crystal	symmetry	functional	result
Na2Pd3O4	Immm, #71	r2SCAN	root-mean-square displacement of sodium atoms along a at 298 K 0.092 Å; rms displacement u_rms of Na along [010] at T = 298 K 0.102 Å; square root of the c-axis mean-square displacement (MSD) of Na at 298 K 0.110 Å; root-mean-square displacement of palladium atoms along a at 298 K 0.063 Å; rms displacement u_rms of Pd along [010] at T = 298 K 0.063 Å; square root of the c-axis mean-square displacement (MSD) of Pd at 298 K 0.080 Å
Ca3PbH2	Cmcm, #63	r2SCAN	root-mean-square displacement of hydrogen atoms along a at 298 K 0.153 Å; rms displacement u_rms of H along [010] at T = 298 K 0.159 Å; square root of the c-axis mean-square displacement (MSD) of H at 298 K 0.150 Å
KNaSi2O5	P21/c	r2SCAN	root-mean-square displacement of potassium atoms along a at 298 K 0.142 Å; rms displacement u_rms of K along [010] at T = 298 K 0.132 Å; square root of the c-axis mean-square displacement (MSD) of K at 298 K 0.132 Å; root-mean-square displacement of sodium atoms along a at 298 K 0.115 Å; rms displacement u_rms of Na along [010] at T = 298 K 0.104 Å; square root of the c-axis mean-square displacement (MSD) of Na at 298 K 0.116 Å
PdH2S4O14	P21/c, #14	r2SCAN+rVV10	root-mean-square displacement of sulfur atoms along a at 298 K 0.114 Å; rms displacement u_rms of S along [010] at T = 298 K 0.108 Å; square root of the c-axis mean-square displacement (MSD) of S at 298 K 0.122 Å; root-mean-square displacement of oxygen atoms along a at 298 K 0.139 Å; rms displacement u_rms of O along [010] at T = 298 K 0.135 Å; square root of the c-axis mean-square displacement (MSD) of O at 298 K 0.154 Å
PbBAsO5	P31, #144	r2SCAN	square root of the c-axis mean-square displacement (MSD) of O at 298 K 0.101 Å; rms vibrational amplitude of oxygen in a direction perpendicular to c at 298 K 0.123 Å
Cs2AgCl3	Pnma, #62	r2SCAN+rVV10	root-mean-square displacement of cesium atoms along a at 298 K 0.161 Å; rms displacement u_rms of Cs along [010] at T = 298 K 0.169 Å; square root of the c-axis mean-square displacement (MSD) of Cs at 298 K 0.163 Å; root-mean-square displacement of silver atoms along a at 298 K 0.189 Å; rms displacement u_rms of Ag along [010] at T = 298 K 0.188 Å; square root of the c-axis mean-square displacement (MSD) of Ag at 298 K 0.180 Å
NaCuMnSe2	P3m1, #156	r2SCAN	square root of the c-axis mean-square displacement (MSD) of Na at 298 K 0.140 Å; rms vibrational amplitude of sodium in a direction perpendicular to c at 298 K 0.149 Å; square root of the c-axis mean-square displacement (MSD) of Cu at 298 K 0.180 Å; rms vibrational amplitude of copper in a direction perpendicular to c at 298 K 0.134 Å; square root of the c-axis mean-square displacement (MSD) of Mn at 298 K 0.117 Å; rms vibrational amplitude of manganese in a direction perpendicular to c at 298 K 0.123 Å
zircon-type scandium arsenate	I41/amd, #141	r2SCAN	square root of the c-axis mean-square displacement (MSD) of Sc at 298 K 0.064 Å; rms vibrational amplitude of scandium in a direction perpendicular to c at 298 K 0.067 Å; square root of the c-axis mean-square displacement (MSD) of As at 298 K 0.050 Å; rms vibrational amplitude of arsenic in a direction perpendicular to c at 298 K 0.062 Å; square root of the c-axis mean-square displacement (MSD) of O at 298 K 0.074 Å; rms vibrational amplitude of oxygen in a direction perpendicular to c at 298 K 0.091 Å